TiV2, (110) film, about 9 Å thick, with Hf for the outermost Ti by r2SCAN => density of electronic states g(E) within roughly 0.2 eV on either side of the Fermi level 1.458 states/eV per atom